Calculated properties

Task: estimate the PBEsol result for the (100) surface of NbRuAu (Cmcm) (7.6 Å film).
Answer: surface energy 2.32 J/m²

Q: What does AM05 give for FeIn3 (P4_2/mnm)?
A: The theoretical band gap is 0.16 eV.

Q: What does r2SCAN give for Sb substituting for Al in RuAl2 (Fddd) (1 in 16)?
A: The lattice constant a is 4.734 Å, the lattice constant b is 8.068 Å, the lattice constant c is 8.878 Å, the mean distance from the doped site to its 10 nearest neighbours is 2.727 Å and the change in volume per atom is 2.798 %.

Task: estimate the HSE06 result for LuPdAs (P31m).
Answer: theoretical gap between filled and empty levels 0.070 eV

Q: What does SevenNet-0 (machine-learned potential) give for Y3NiIn3Sn2 (P-62m)?
A: The lowest optical phonon at the zone centre (negative if imaginary) is 44.56 cm⁻¹.

Q: What does MACE-MPA-0+D3(BJ) (machine-learned potential) give for Cd substituting for In in Bi3InSe6 (Cmc21) (1 in 4)?
A: The substitution energy is 0.41 eV.

Q: What does r2SCAN give for CrAg8 (I4/mmm)?
A: The volume is 17.2 Å³ per atom.

Task: estimate the BEEF-vdW result for BaCaZnIn (110) (F-43m) (11.1 Å thick film) (remark: doubtful).
Answer: density of states within about 0.2 eV of the Fermi level 0.803 states/eV per atom

Q: What does r²SCAN+rVV10 give for ZnIr2Sn2 (P-3m1)?
A: The density of states within about 0.2 eV of the Fermi level is 0.351 states/eV per atom.

Task: estimate the HISS result for Ti3MoCo2 (101) (P4/mmm) (8.6 Å thick film).
Answer: density of states within about 0.2 eV of the Fermi level 0.430 states/eV per atom

Q: What does PBEsol give for an Al-for-Si substitution (site 2 of 2) in dimagnesium silicide (Mg2Si) (P-62m) (substituted fraction x = 1/18)?
A: The density of states within about 0.4 eV of the Fermi level is 0.252 states/eV per atom.

Task: estimate the HSE12 result for the (100) surface of CaPt2AlSi (P4/nmm) (16.5 Å film).
Answer: density of states within about 0.2 eV of the Fermi level 0.375 states/eV per atom

Q: What does optPBE-vdW give for LaRhSn5 (P4/mmm)?
A: The density of states within about 0.4 eV of the Fermi level is 0.516 states/eV per atom.

Q: What does PBEsol give for RhCo2 (P4/nmm)?
A: The density of states within about 0.2 eV of the Fermi level is 1.306 states/eV per atom, the spin polarisation near the Fermi level is -27.30 %, the shear modulus (Hill average) is 123.6 GPa, the Young's modulus (Hill average) is 317.5 GPa, the elastic constant C11 is 433.5 GPa and the elastic constant C12 is 113.0 GPa.

Task: estimate the HSE03 result for Pb2SnSTeSe (Cm) (remark: doubtful: it includes the strain energy of another functional's geometry).
Answer: energy of mixing from Pb2SnSTe2 and Pb2SnSSe2 in the P3m1 structure 11.34 meV/atom

Task: estimate the PBEsol result for a Hf-for-Mo substitution (site 2 of 2) in Zn3Mo2O9 (P2_1/m) (substituted fraction x = 1/4) (remark: doubtful: the cell isn't fully relaxed).
Answer: net spin moment of the cell 1.333 μB and largest spin moment on one atom 0.300 μB

Q: What does LDA give for a neutral Zn-on-Cd antisite in a sheet of CdZn2Se3 (36-atom cell)?
A: The ionization potential is 6.04 eV.

Q: What does r2SCAN give for V2MnRu3 (101) (P4/mmm) (5.7 Å thick film) (remark: not the ground state)?
A: The work function is 4.09 eV.

Q: What does PBEsol give for a Bi-for-Zr substitution (13-fold site) in Zr6ZnN (P-1) (substituted fraction x = 1/18)?
A: The density of states within about 0.4 eV of the Fermi level is 0.818 states/eV per atom.

Task: estimate the AM05 result for Y3Pd8Au (Cm).
Answer: density of states within about 0.4 eV of the Fermi level 0.513 states/eV per atom

Task: estimate the optB86b-vdW result for VCr2AlB4 (Pmmm).
Answer: density of states within about 0.4 eV of the Fermi level 0.397 states/eV per atom

Q: What does HSE03 give for the (110) surface of Sr2Nb2O7 (C2/m) (11.2 Å film)?
A: The theoretical band gap is 5.44 eV.
In experiments on bulk Sr2Nb2O7 (phase not stated), the band gap is 3.9 eV (indirect, with tail to 3.4 eV, photoelectrolysis quantum efficiency).

Task: estimate the HSE06 result for the (11-20) surface of MgCN2 (R-3m) (4.9 Å film).
Answer: surface energy 0.73 J/m²

Task: estimate the HSE06 result for the (010) face of barium metaniobate (BaNb2O6) (C2/m) (7.8 Å thick film).
Answer: ionization potential 7.15 eV